First-principles data

Compound  Symmetry  System  Method  Mean width of the phonons, as a share of their frequency, at 600 K by the Boltzmann equation in r2SCAN [%]
CdCu$_{2}$GeTeS$_{3}$  Cm  temperature: 600  Boltzmann equation in r2SCAN  7.06